DFT results

## intermetallic LaMgIrIn$_{3}$ (Pmma)
DFT-r2SCAN results
absorption of a small sphere in water (400 to 700 nm): 14 μm²/μm³
absorption of a small sphere in water (700 to 1350 nm): 3.6 μm²/μm³

## intermetallic MgIn$_{6}$Sn (P4/mmm)
DFT-r2SCAN results
absorption of a small sphere in water (400 to 700 nm): 3.5 μm²/μm³
absorption of a small sphere in water (700 to 1350 nm): 0.97 μm²/μm³

## Cu$_{2}$RhGe (copper rhodium germanide) (Fmmm)
DFT-r2SCAN results
absorption of a small sphere in water (400 to 700 nm): 15 μm²/μm³
absorption of a small sphere in water (700 to 1350 nm): 6.1 μm²/μm³

## TiNb3 (Fm-3m)
DFT-r2SCAN results
absorption of a small sphere in water (400 to 700 nm): 14 μm²/μm³
absorption of a small sphere in water (700 to 1350 nm): 4.5 μm²/μm³

## intermetallic Pt$_{2}$Cu$_{3}$Au$_{2}$ (C2/m)
DFT-r2SCAN results
absorption of a small sphere in water (400 to 700 nm): 19 μm²/μm³
absorption of a small sphere in water (700 to 1350 nm): 4.1 μm²/μm³

## AsPdTe (P2$_{1}$3)
DFT-r2SCAN results
absorption of a small sphere in water (400 to 700 nm): 11 μm²/μm³
absorption of a small sphere in water (700 to 1350 nm): 5.9 μm²/μm³

## CaYBi (I4/mmm)
r²SCAN+rVV10 results
absorption of a small sphere in water (400 to 700 nm): 9.5 μm²/μm³
absorption of a small sphere in water (700 to 1350 nm): 7.2 μm²/μm³

## intermetallic BaAg$_{7}$Al$_{5}$ (Imm2)
DFT-r2SCAN results
absorption of a small sphere in water (400 to 700 nm): 16 μm²/μm³
absorption of a small sphere in water (700 to 1350 nm): 3.7 μm²/μm³